Computed values

Crystal & Symmetry & Case & Functional & Remark & Harmonic mean of the directional hole effective masses [m_0] \\
\hline
cubic Ca1 O24 Sr7 Ti8 & Pm-3m, no. 221 & -0.5% biaxial strain in the (111) plane & PBE & doubtful & 1.164 \\